Q: What does PBEsol ΔSCF on r²SCAN+rVV10 geometries give for a Ti atom (bonded to 4 I, and to 4 Rh of the surface) of intact adsorbed TiI4 on bare Rh(111) (coverage 1.01 per nm²) (remark: not checked against measurements; partly dissociated, with a bond stretched by over 18%; at best metastable, as a reacted form is lower; less sure for a transition metal in a compound)?
A: The core-level Ti 2p3/2 binding-energy shift (relative to Ti bonded to 4 I in gaseous titanium tetraiodide, after adding the adsorbate-free surface's work function) is -3.11 eV.

Q: What does DFT (r2SCAN) give for cubic BN (F-43m) with S on 6.25% of the N sites (5.3×10²¹ cm⁻³) (periodic array of neutral dopants, at the undoped r2SCAN lattice) (remark: not checked against measurements)?
A: The average relative change in lattice parameter for an unconstrained cell is 1.773 %, the solute lattice expansion coefficient (linear strain per solute number density) is 3.34 Å3 and the theoretical lattice-strain contribution to the doping-induced band gap change is -0.070 eV.

Task: estimate the LAK on r²SCAN+rVV10 geometries result for 2H-MoS2 (P63/mmc) with a substitutional F_S density of 7.7×10²⁰ cm⁻³ (2.08% of the S sublattice) (bulk van der Waals crystal, ordered neutral dopants, lattice fixed at undoped-host r2SCAN+rVV10 values, m (Cs) site, without spin-orbit coupling) (remark: not checked against measurements; another form is close in energy, and other methods may prefer it; other states lie between the host-like edges).
Answer: theoretical change in Eg with doping (host-like valence edge to host-like conduction edge) 0.017 eV

Task: estimate the HSE06-D3(BJ)//r²SCAN+rVV10 with a ωB97M-V cluster correction result for the etch step (*Ge)2Ge(OH)2 + H2O(g) + NH3(g) → (*Ge)Ge(OH)3 + *GeH + NH3(g) (H2O breaking the Ge-Ge back bond, with NH3 as the proton's relay; once the site has reacted with 1 H2O) on H-Ge(100) surface (2×1, 1 H on each dimer atom) (1.28 nm² slab model) (remark: r2SCAN+rVV10 missed its lab check on barriers; a barrierless path may exist; a higher saddle may lie on the way; the saddle covers only a later part of the step).
Answer: ΔE‡ relative to the adsorbed reactants 1.78 eV and energy of the transition state with respect to the infinitely separated reactants 0.83 eV